Simulation summary

| Crystal | System | Theory | Remark | Result |
|---|---|---|---|---|
| amorphous HfO2 with 6.7 OH per 100 Å² of surface | reaction O-H* + MoO2Cl2 → O-MoO2Cl* + HCl at a full inhibitor layer of ethanol (bound by EtOH + OH* → C2H5O* + H2O; 5.9 per nm²), supercell area 1.19 nm², p_gas = 10 Pa | transition-state theory on optB88-vdW//r2SCAN+rVV10 | not checked against measurements; a surface atom is drawn up, over an unknown barrier; from a constrained structure, not a true saddle; one patch of a glass that a learned potential made; the true top may be higher; with estimated vibrations | log10 of the rate constant of the reaction from the adsorbed state in s⁻¹ (400 °C) 4.3 |
| clean (111) surface of copper | reaction Hf(OtBu)4 → C16H35HfO4* + H* (by C-H scission; Hf(OtBu)4 = tetrakis(tert-butoxo)hafnium) at a full inhibitor layer of acetylacetone (enol) (bound by Hacac → C5H7O2* + ½ H2; 2.7 per nm²), less one molecule per cell,, supercell area 1.48 nm², p_gas = 10 Pa | transition-state theory on rev-vdW-DF2//r2SCAN+rVV10 | not checked against measurements; the inhibitors move aside, over an unknown barrier; with estimated vibrations | log10 of the rate constant of the reaction from the adsorbed state in s⁻¹ (250 °C) -1.6 |
| TiN (100), bare | reaction MoO2Cl2 → MoO2Cl2* (between the inhibitors) at a full inhibitor layer of butylamine (bound by BuNH2 → C4H10N* + ½ H2; 5.6 per nm²), supercell area 1.78 nm², p_gas = 10 Pa | transition-state theory on rev-vdW-DF2//r2SCAN+rVV10 | not checked against measurements; from a constrained structure, not a true saddle; the top may be a constrained point on the way into the layer; with estimated vibrations | log10 of the rate constant of the reaction from the adsorbed state in s⁻¹ (400 °C) 6.5 |
| hydroxylated monoclinic ZrO2(-111), with 4.5 bridging OH per nm² | reaction RuCpEt(CO)2 → Ru(C5H5)Et(CO)* + CO (RuCpEt(CO)2 = dicarbonyl(cyclopentadienyl)(ethyl)ruthenium), 1.33 nm² cell, gas at 10 Pa | transition-state theory on optB88-vdW//r2SCAN+rVV10 | r2SCAN+rVV10 missed its lab check on sticking probabilities; with estimated vibrations | log10 of the rate constant of the reaction from the adsorbed state in s⁻¹ (250 °C) -3.7 |